Calculated properties

According to r2SCAN with HSE06 band edges, amorphous HfO₂ with a crystalline Ir₃Hf overlayer, interfacial oxygen 7 nm⁻² (remark: a learned potential made the glass; doubtful) has a hole barrier height of 2.732 eV.
According to r2SCAN with hybrid band edges, amorphous Si0.6Ta0.4O1.89N0.21 on GaN (remark: a learned potential made the glass) has a VBO (barrier for holes) of 1.097 eV.
At the r2SCAN with hybrid band edges level, the amorphous LaYO₃/GaN insulator-semiconductor interface (remark: a learned potential made the glass) shows a VBO (barrier for holes) of 0.582 eV.
At the r2SCAN with hybrid band edges level, the amorphous GeₓSi₁₋ₓO₂ (x = 0.7)/4H-SiC insulator-semiconductor interface (remark: a learned potential made the glass) shows a VBO (barrier for holes) of 3.811 eV.
According to r2SCAN+rVV10 with HSE06 band edges, Nb₃Pt (111) [Pm3̄n]/BiPO₄ (0001) [P3₁21] (remark: this method failed a lab check: a barrier's change between two metals on one substrate) has a hole barrier height of 3.75 eV.
According to r2SCAN with HSE06 band edges, amorphous ZrO₂ with a crystalline PtW overlayer (remark: a learned potential made the glass; doubtful) has a hole barrier height of 3.487 eV.
At the r2SCAN with HSE06 band edges level, amorphous Al₂O₃ with a Ga₃Mo overlayer (remark: a learned potential made the glass; doubtful) shows a hole barrier height of 4.392 eV.
At the r2SCAN with HSE06 band edges level, amorphous Al₂O₃ with a crystalline MoWN₂ overlayer, interfacial oxygen 2 nm⁻² (remark: a learned potential made the glass; doubtful) shows a hole barrier height of 3.704 eV.
According to r2SCAN with HSE06 band edges, crystalline W3Ir on amorphous HfSiO4 with 4.5 O/nm² between them (remark: a learned potential made the glass; doubtful) has a hole barrier height of 3.696 eV.
At the r2SCAN with HSE06 band edges level, amorphous HfO₂ with a crystalline TaTiN₂ overlayer (remark: a learned potential made the glass; doubtful) shows a hole barrier height of 4.472 eV.
At the r2SCAN with HSE06 band edges level, amorphous HfO₂ with a crystalline Zr₃TiN₄ overlayer, interfacial oxygen 4.5 nm⁻² (remark: a learned potential made the glass; doubtful) shows a hole barrier height of 3.516 eV.
According to r2SCAN with HSE06 band edges, Ru3In on amorphous Al2O3 (remark: a learned potential made the glass; doubtful) has a hole barrier height of 4.159 eV.